Within r²SCAN, TaWGe (space group P6̄2m) is found to have an interband ε2 (3 eV) of 22 and an interband ε2 (5 eV) of 12.

Within HSE, Na3Cd2PtO6 (space group C2/m) is found to have a theoretical band gap of 0.00 eV.

Within r²SCAN, Ni₅CuZn₆ (space group Cmmm) is found to have a unscreened plasma energy of free electrons of 6.17 eV, a least unscreened plasma energy over polarisations of 5.19 eV, a lowest plasmon of 13.58 eV, a plasmonic quality −ε1/ε2 at 633 nm of 0.66, a sunlight absorbed by an opaque piece of 35 % and a daylight through a 10 nm film of 40 %.

Ca5(AsO4)3(O2) (space group P63/m) was studied in r²SCAN, where its mean Bader charge (Ca) equals 1.66 e, its mean Bader charge (As) equals 2.80 e and its mean Bader charge (O) equals -1.19 e.

Tb₅Ga₃ (space group I4/mcm) was studied in r²SCAN, where its net moment without 4f moments equals 0.80 μB per formula unit, its magnetisation without 4f moments equals 0.045 T and its spin polarisation at Fermi level percent without 4f moments equals -7.

CePtSi₂ (space group Cmcm) was studied in r²SCAN, where its colour CIELAB (L*) equals 76, its colour CIELAB (a*) equals -1, its colour CIELAB (b*) equals 3 and its colour CIELAB (C*) equals 3.

C5H14AsNO4 (space group P21) was studied in r²SCAN+rVV10, where its mean electron effective mass equals 1.20 m_e.

Within r²SCAN, YScMo2C3 (space group Cm) is found to have an electrons per atom (filled shells, Y 4d) of 2.0, an electrons per atom (filled shells, Sc 3d) of 1.7, a band centre from the Fermi level (filled shells, Sc 3d) of -2.48 eV, an electrons per atom (filled shells, Mo 4d) of 5.0, a band centre from the Fermi level (filled shells, Mo 4d) of -3.38 eV and an electrons per atom (filled shells, C 2p) of 3.2.

C₁₄H₂₂O₂ (space group P2₁) was studied in r²SCAN+rVV10, where its electron mass (along b) equals 4.0 m_e.

Within HSE, MgS2 (space group Pa-3) is found to have a theoretical band gap of 3.53 eV.

Within r²SCAN, Sr₄Pd₂Cu (space group Cm) is found to have a states at the Fermi level per eV per atom of its element (Sr 4d) of 0.42, a states at the Fermi level per eV per atom of its element (Pd 4d) of 0.066 and a states at the Fermi level per eV per atom of its element (Cu 3d) of 0.032.

Zr₄SnGeC₂ (space group P6̄m2) was studied in r²SCAN, where its nearest neighbours (Zr–C) equals 2.31 Å, its nearest neighbours (Zr–Ge) equals 2.88 Å and its nearest neighbours (Zr–Sn) equals 3.10 Å.

Within r²SCAN, Sc₂MnPt₃Si₄ (space group P4̄m2) is found to have a formation energy of -0.96 eV/atom.

C₁₈H₂₀O₈P₂Pb (space group C2) was studied in r²SCAN+rVV10, where its electron density of states mass equals 5.6 m_e, its effective density of conduction states at 300 K equals 3.3e+20 per cm³, its distance to the next conduction band equals 0.01 eV, its hole mass equals 3.2 m_e, its hole density of states mass equals 5.0 m_e and its effective density of valence states at 300 K equals 2.8e+20 per cm³.

zirconium ditelluride (ZrTe₂) (space group P6₃mc) was studied in r²SCAN+rVV10 (remark: metallic, and in good metals electrons carry most of the heat), where its bulk over shear modulus equals 1.67, its longitudinal sound speed equals 2.77 km/s, its transverse sound speed equals 1.60 km/s, its mean sound speed equals 1.77 km/s, its Debye temperature equals 167 K and its minimum lattice thermal conductivity equals 0.33 W/(m K).

Within HSE, Cu₃Cr₃Te₈ (space group R3̄m) is found to have a theoretical band gap of 0.00 eV.

Within r²SCAN, HfIrCu (space group Cmcm) is found to have a volume of 16.1 Å³/atom.

Within r²SCAN, Sc₁₂Ni₆Te (space group Im3̄) is found to have an electrons per atom (filled shells, Te 5p) of 4.7 and a band centre from the Fermi level (filled shells, Te 5p) of -4.81 eV.

Within r²SCAN, TiPd₂Cu₂ (space group C2/m) is found to have a plasma frequency of 4.35 eV, a rms Fermi velocity of 4.48 ×10⁵ m/s, a resistivity times mean free path of 12.1 ×10⁻¹⁶ Ω m², a lowest plasma frequency of 3.84 eV, a highest plasma frequency of 4.76 eV and a resistivity times mean free path along best axis of 9.62 ×10⁻¹⁶ Ω m².

MoRh₅Zn₄ (space group P4/mmm) was studied in r²SCAN, where its shear modulus equals 84.3 GPa, its Young's modulus equals 223 GPa, its Poisson ratio equals 0.33, its density equals 10.7 g/cm³, its hydrostatic bulk modulus equals 213 GPa and its universal anisotropy index equals 1.6.

palladium(III) oxide (Pd₂O₃) (space group Cmmm) was studied in r²SCAN, where its bulk modulus equals 196 GPa.

PtSnTe (space group P213) was studied in r²SCAN shifted to the HSE06 gap, where its refractive index at long wavelengths equals 5.24, its electronic permittivity equals 27.4, its refractive index at 589 nm equals 5.59, its onset of direct absorption at 1 per μm equals 0.53 eV, its theoretical onset above band gap equals 0.28 eV and its onset of direct absorption at 10 per μm equals 1.10 eV.

MnRu2As (space group Fm-3m) was studied in r²SCAN, where its formation energy equals -0.22 eV/atom.

CoPtP (space group P4/nmm) was studied in r²SCAN, where its permittivity at 633 nm (ε1) equals 4.9 and its permittivity at 633 nm (ε2) equals 14.

Within r²SCAN+rVV10, La₂YSe₃ (space group P3̄m1) is found to have a shear modulus of 34.9 GPa, a Young's modulus of 91.3 GPa, a Poisson ratio of 0.31, a density of 6.29 g/cm³, a hydrostatic bulk modulus of 79.0 GPa and a universal anisotropy index of 4.2.

Within r²SCAN, NaAcBe₂H₈ (space group P3̄) is found to have a hole mass (in the ab plane) of 1.4 m_e and a hole mass (along c) of 8.4 m_e.

Within r²SCAN, Y₃Ta₂N₆ (space group I4/mmm) is found to have a mean Bader charge (Y) of 2.03 e, a mean Bader charge (Ta) of 2.35 e and a mean Bader charge (N) of -1.80 e.

C₆H₁₄Cl₄N₂Pd (space group P1̄) was studied in HSE, where its theoretical least direct gap equals 3.17 eV and its theoretical band gap with spin-orbit coupling equals 3.12 eV.

Within r²SCAN+SOC, C7H5ONS (space group P21) is found to have a valence spin splitting of 0.00 meV and a conduction spin splitting of 0.00 meV.

CuZnGa₃ (space group C2/m) was studied in r²SCAN, where its states at the Fermi level equals 0.32 per eV per atom.

Ni₁₂IrPt₃ (space group P4/mmm) was studied in r²SCAN, where its states at the Fermi level per eV per atom of its element (Ni 3d) equals 1.35, its states at the Fermi level per eV per atom of its element (Ir 5d) equals 0.93 and its states at the Fermi level per eV per atom of its element (Pt 5d) equals 0.49.

Within r²SCAN, CsBa₂Al₂F₁₁ (space group I4/mmm) is found to have a nearest neighbours (Al–F) of 1.80 Å, a nearest neighbours (Ba–F) of 2.76 Å and a nearest neighbours (Cs–F) of 3.08 Å.